Computed values

Li3H3ICl2Br3 [#8] was studied in PET-OMat-S (machine-learned potential), where its G_VRH equals 4.68 GPa, its Hill-averaged Young's modulus equals 12.06 GPa, its frequency of the highest optical mode at Γ in the computed cell equals 2482 cm⁻¹, its mixing enthalpy with respect to Cm LiHClBr and Cm LiHIBr equals 3.763 meV per atom, its VRH Poisson's ratio equals 0.289 and its polycrystalline longitudinal sound velocity equals 2.498 km s⁻¹.
SrSnF6 [#149] was studied in WC, where its G_VRH equals 10.70 GPa, its Hill-averaged Young's modulus equals 28.42 GPa, its c11 equals 30.30 GPa, its c12 equals 20.03 GPa and its c13 equals 27.71 GPa.